Computed values

| compound | theory | remark | transition-state energy relative to the separately adsorbed reactants [eV] |
|---|---|---|---|
| step Ru(CH3)* + H* ⟶ CH4* + Ru* on the Ru(0001) slab | r2SCAN+rVV10//rev-vdW-DF2 | the same calculation in rev-vdW-DF2 missed its lab check; only an estimate, as no saddle converged | 0.88 |